Within hybrid DFT (HSE06), the vacancy–Sc complex (Vac_Mg–Sc_Mg) in MgO (Fm-3m, no. 225) (in the lowest form on its migration path) (remark: not checked against measurements) is found to have a lowest principal value of the elastic dipole (positive if it expands the crystal) (charge -1, Fermi level at the valence band top) of 4.9 eV, a middle principal value of the elastic dipole (positive if it expands the crystal) (charge -1, Fermi level at the valence band top) of 5.9 eV and a highest principal value of the elastic dipole (positive if it expands the crystal) (charge -1, Fermi level at the valence band top) of 6.5 eV.

The Zr–F complex (Zr_La–F_O) in A-La2O3 (charge 0, on the O site with 6 La at 2.73 Å, atom: O with 1 Zr at 2.13 Å and 4 La at 2.72 to 2.77 Å, 2.1 Å from the defect) was studied in r2SCAN ΔSCF (remark: such values missed their lab check), where its core-level O 1s binding-energy shift (relative to the same site in the perfect crystal) equals 0.45 eV, its core-level O 1s binding-energy shift (relative to the mean over O's sites in the perfect crystal) equals 0.18 eV, its initial-state part of the O 1s shift (relative to the same site in the perfect crystal) equals 0.40 eV and its final-state (screening) part of the O 1s shift (relative to the same site in the perfect crystal) equals 0.05 eV.